Simulation summary

Crystal	System	Functional	Remark	N 1s BE (vs. E_vac of the adsorbate-free surface, one-point calibration to experiment) [eV]	ΔBE(N 1s) vs. the substrate peak [eV]	Initial-state contribution to the N 1s core-level shift relative to the substrate peak [eV]	ΔBE_final(N 1s) vs. substrate peak [eV]
β-Si3N4(0001) with 6.0 NH2 and 6.0 NH per nm²	surface N atom (bonded to 2 H and Si, and to Zr of the adsorbate; 0.1 Å above the adsorbate-free surface's top heavy atom) beside the adsorbed product of the step N-Zr(NEtMe)3* + NH3 → N-Zr(NH2)(NEtMe)2* + HNEtMe (earlier: Zr(NEtMe)4 binds at N-H and loses NEtMe as HNEtMe), coverage 0.67 per nm²	r2SCAN ΔSCF on r2SCAN+rVV10 geometries	its lab check passed, but had no case like this; the product may have lower forms	402.56	2.14	1.40	0.74